Computed values

transition-state theory on optB88-vdW//r²SCAN+rVV10 run on bare Ru(0001), reaction MoCl5 → MoCl4* + Cl* at a full inhibitor layer of butanethiol (bound by BuSH → C4H9S* + ½ H2; 5.7 per nm²), 1.57 nm² cell, gas at 10 Pa (remark: not checked against measurements; each molecule is taken to wait as the bound ion; from a constrained structure, not a true saddle; its electronic state is in doubt; the adsorbed precursor is ionized, so this holds only at about one per cell; the inhibitors move aside, over an unknown barrier; the top may be a constrained point on the way into the layer; with estimated vibrations) finished: log10(net TOF / s⁻¹) at 250 °C, without competing reactions = -13.6, log10(net TOF / s⁻¹) at 400 °C, without competing reactions = -10.1, log10(net TOF / s⁻¹) at 550 °C, without competing reactions = -8.4
DFT (r2SCAN) run on amorphous mixed oxide of indium, gallium and zinc in the atomic proportions 2:1:2, O atom (bonded to 3 Zn; 3.29 Å from the defect) at an O vacancy holding two H (charge +2; as one H on metal and a hydroxyl; the missing O was bonded to 2 In and 2 Zn; nearest metals In at 2.2 Å, In at 2.6 Å, Zn at 2.7 Å, Zn at 3.0 Å and In at 3.8 Å) (remark: not checked against measurements; a learned potential made the glass; the structure isn't a minimum in HSE06; without the cell's charged background, about 0.2 eV higher per unit of positive charge; with the core hole its sign may differ) finished: O 1s binding energy shift without final-state effects, relative to the O average in the defect-free film = -0.02 eV, initial-state O 1s core-level shift (CLS) from the same atom's binding energy in the pristine structure = -0.12 eV
DFT (r2SCAN) run on InGaZnO₄ (amorphous, low density, 5.53 g/cm³), O atom (bonded to 3 Ga and 1 Zn; 2.51 Å from the defect) at an O vacancy holding one H (charge -1; as H on metal; the missing O was bonded to 1 In, 1 Ga and 2 Zn; nearest metals Zn at 1.9 Å, Ga at 1.9 Å, In at 2.3 Å, Zn at 2.4 Å and Ga at 3.5 Å) (remark: not checked against measurements; a learned potential made the glass; it may ionize in a larger cell; metals trap two of the electrons, and in HSE06 such forms are almost never as stable as charge +1; without the cell's charged background, about 0.2 eV higher per unit of positive charge; with the core hole its sign may differ) finished: O 1s binding energy shift without final-state effects, relative to the O average in the defect-free film = -0.71 eV, initial-state O 1s core-level shift (CLS) from the same atom's binding energy in the pristine structure = -0.07 eV
HSE06 on r²SCAN geometries run on amorphous mixed oxide of indium, gallium and zinc in the atomic proportions 2:3:1, Zn atom (bonded to 4 O; 3.73 Å from the defect) at interstitial H (charge -1; as a hydroxyl; nearest metals Ga at 2.3 Å, Ga at 2.4 Å, Ga at 2.5 Å, In at 2.5 Å and In at 2.8 Å) (remark: such values missed their lab check; a learned potential made the glass; it may ionize in a larger cell; metals trap two of the electrons, and in HSE06 such forms are almost never as stable as charge +1) finished: ⁶⁷Zn C_Q = -24.7 MHz